DFT results

When SiCl4 adsorbed on Si-terminated PtSi(011) (axes b < a < c) precovered with 3.8 PF3 per nm² (in-plane cell area 1.58 nm²) is calculated with rev-vdW-DF2 (remark: this method missed its lab check on clean surfaces; the layer has a lower arrangement that the search missed), the energy of adsorption (negative = exothermic) is -0.35 eV and the weakening of adsorption relative to the clean surface (positive if weaker) is 0.04 eV. When SiH₄ adsorbate on Rh(111) with a preadsorbed Me-amd density of 2.5 nm⁻² (1.57 nm² cell, Me-amd: N,N'-dimethylacetamidinate) is calculated with rev-vdW-DF2 (remark: this method missed its lab check on clean surfaces; it may split as it lands), the energy of adsorption (negative = exothermic) is -0.16 eV. We ran r2SCAN+rVV10//rev-vdW-DF2 on NH₃* on hfac-precovered Ru(0001) (1.3 hfac/nm²) (1.59 nm² cell, hfac: hexafluoroacetylacetonate) (remark: the same calculation in rev-vdW-DF2 missed its lab check on clean surfaces) and found that its energy of adsorption (negative = exothermic) is -1.76 eV. When SiH4 adsorbed on Si-terminated Mo3Si(110) precovered with 6.7 I per nm² (1.35 nm² cell) is calculated with r2SCAN+rVV10//rev-vdW-DF2 (remark: the same calculation in rev-vdW-DF2 missed its lab check on clean surfaces; an adsorbed state may be short-lived), the energy of adsorption (negative = exothermic) is -0.20 eV. When octafluorocyclobutane adsorbed on fluorinated bixbyite In2O3(111), with 3.4 bridging F per nm² (coverage 0.56 per nm², intact) is calculated with HSE06-D3//r2SCAN+rVV10 (remark: not checked against measurements), the adsorption energy, defined as E(adsorbate/surface) − E(surface) − E(free adsorbate) is -0.42 eV. We ran RPBE//rev-vdW-DF2 on Al(N(CH₃)₂)3 on the Al/Ru-terminated RuAl(110) surface (remark: the same calculation in rev-vdW-DF2 missed its lab check) and found that its energy of adsorption (negative = exothermic) is -0.65 eV and its formation energy ΔEf with respect to solid aluminum and gaseous CH₄, NH₃ and H₂ is 5.81 eV. We ran RPBE//rev-vdW-DF2 on CH₃ adsorbed on Mo(321) with a precoverage of 9.0 CO nm⁻² (in-plane cell area 1.11 nm²) (remark: the same calculation in rev-vdW-DF2 missed its lab check on clean surfaces; the layer has a lower arrangement that the search missed; the search may have missed a lower arrangement of the layer) and found that its energy of adsorption (negative = exothermic) is -1.42 eV. We ran optB88-vdW//rev-vdW-DF2 on Ni(CO)₄ adsorbed on the mixed aluminum/nickel-terminated (110) face of NiAl already covered with 5.3 CH₃ species per square nanometer (in-plane cell area 0.94 nm²) (remark: the same calculation in rev-vdW-DF2 missed its lab check on clean surfaces) and found that its energy of adsorption (negative = exothermic) is -1.65 eV and its weakening of adsorption relative to the clean surface (positive if weaker) is 0.01 eV. When SiH₂I₂ on hydroxylated wurtzite-phase ZnO(0001) carrying 5.6 μ-OH groups per nm² (coverage 0.92 × 10¹⁴ cm⁻², molecular state) is calculated with rev-vdW-DF2//r2SCAN+rVV10 (remark: not checked against measurements; the slab has an unscreened polarization field; at best metastable, as a reacted form is lower in r2SCAN+rVV10; a bond of the surface opens), the adsorption energy, defined as E(adsorbate/surface) − E(surface) − E(free adsorbate) is -1.50 eV. We ran r2SCAN+rVV10//rev-vdW-DF2 on Co(CH₂CHCH₂)(CO)₃ on Si-terminated CoSi₂(111) with a preadsorbed CH₃ density of 5.4 × 10¹⁴ cm⁻² (in-plane cell area 1.49 nm²) (remark: the same calculation in rev-vdW-DF2 missed its lab check on clean surfaces; the surface itself rearranges) and found that its energy of adsorption (negative = exothermic) is -1.83 eV. When chd adsorbed on Ir(111) precovered with 1.9 (Cp) per nm² (1.61 nm² cell, chd: 1,3-cyclohexadiene) is calculated with r2SCAN+rVV10//rev-vdW-DF2 (remark: the same calculation in rev-vdW-DF2 missed its lab check on clean surfaces; the layer has a lower arrangement that the search missed), the energy of adsorption (negative = exothermic) is -2.56 eV. We ran optB88-vdW//rev-vdW-DF2 on MoCl₅ on Si-terminated tetragonal MoSi₂(112) with 3.2 N(CH₃)₂ nm⁻² preadsorbed (in-plane cell area 1.24 nm²) (remark: the same calculation in rev-vdW-DF2 missed its lab check on clean surfaces) and found that its energy of adsorption (negative = exothermic) is -2.56 eV. When AlCl₃ adsorbed on (111)-oriented, Al/Sc-terminated Al₃Sc after predeposition of 16.4 Al atoms per nm² (in-plane cell area 1.16 nm²) is calculated with optB88-vdW//rev-vdW-DF2 (remark: the same calculation in rev-vdW-DF2 missed its lab check on clean surfaces; the surface itself rearranges; an adsorbed state may be short-lived), the energy of adsorption (negative = exothermic) is -1.89 eV and the weakening of adsorption relative to the clean surface (positive if weaker) is -0.05 eV. When HNMe2 adsorbed on 4H-SiC(000-1), with one H on each top C atom (coverage 1.02 per nm², intact) is calculated with r2SCAN+rVV10 in VASP (remark: not checked against measurements), the adsorption energy, defined as E(adsorbate/surface) − E(surface) − E(free adsorbate) is -0.32 eV. When Si/Ti-terminated Ti₅Si₃(0001) with adsorbed SiH₃N(CH₃)₂ is calculated with r2SCAN+rVV10//rev-vdW-DF2 (remark: the same calculation in rev-vdW-DF2 missed its lab check; run without spin, with rev-vdW-DF2's change with spin added; the program warned about an electronic state), the energy of adsorption (negative = exothermic) is -3.24 eV and the formation energy with CH₄(g), NH₃(g), SiH₄(g) and H₂(g) as reference species is -1.38 eV. When clean amorphous Al₂O₃ with adsorbed NH₂ (coverage 0.90 × 10¹⁴ cm⁻², molecular state) is calculated with RPBE-D3//r2SCAN+rVV10 (remark: not checked against measurements; one small patch, and a learned potential made the glass), the adsorption energy, defined as E(adsorbate/surface) − E(surface) − E(free adsorbate) is -1.65 eV. We ran HSE06-D3//r2SCAN+rVV10 on CH₄ adsorbed on GaN(0001) with 3/4 ML Cl (three Cl per four top Ga atoms) (coverage 0.95 × 10¹⁴ cm⁻², molecular state) (remark: not checked against measurements; the slab has an unscreened polarization field) and found that its adsorption energy, defined as E(adsorbate/surface) − E(surface) − E(free adsorbate) is -0.14 eV. When SiCl₄* on TaSi₂(10-12) (Si-terminated) with 6.5 Br per nm² pre-adsorbed (in-plane cell area 1.53 nm²) is calculated with optB88-vdW//rev-vdW-DF2 (remark: the same calculation in rev-vdW-DF2 missed its lab check on clean surfaces), the energy of adsorption (negative = exothermic) is -0.49 eV and the weakening of adsorption relative to the clean surface (positive if weaker) is 0.03 eV. When WF₆ on fluorinated MgO(111) carrying 13.1 bridge-bonded F per nm² (coverage 1.09 × 10¹⁴ cm⁻², molecular state) is calculated with HSE06-D3//r2SCAN+rVV10 (remark: not checked against measurements), the adsorption energy, defined as E(adsorbate/surface) − E(surface) − E(free adsorbate) is -0.41 eV. When Ru/Si-terminated CsCl-type RuSi(110) precovered with 14.4 Si per nm², with SiH₂I₂ adsorbed (in-plane cell area 0.97 nm²) is calculated with RPBE//rev-vdW-DF2 (remark: the same calculation in rev-vdW-DF2 missed its lab check on clean surfaces), the energy of adsorption (negative = exothermic) is 0.22 eV. When SiCl₃F adsorbed on Si-terminated ZrSi₂(021) (axes c < a < b) is calculated with RPBE//rev-vdW-DF2 (remark: the same calculation in rev-vdW-DF2 missed its lab check), the energy of adsorption (negative = exothermic) is 0.21 eV and the formation energy with HF(g), SiH₄(g), HCl(g) and H₂(g) as reference species is -3.01 eV. We ran HSE06-D3//r2SCAN+rVV10 on EtOH adsorbed on bare amorphous HfO2 (coverage 0.84 × 10¹⁴ cm⁻², molecular state) (remark: not checked against measurements; one small patch, and a learned potential made the glass; at best metastable, as a reacted form is lower in r2SCAN+rVV10) and found that its adsorption energy, defined as E(adsorbate/surface) − E(surface) − E(free adsorbate) is -1.97 eV.